a 3-atom Pd cluster on bare β-Mo2N(001) (lowest form found, unreacted with the surface) was studied in r2SCAN+rVV10 (remark: this method missed its lab check; the slab's magnetism may be an artefact), where its cluster binding energy per atom vs. separated adatoms on the surface (positive = bound) equals -0.17 eV and its cohesive energy per atom of the adsorbed cluster, including its bonding to the surface, vs. free atoms (positive = bound) equals 4.22 eV.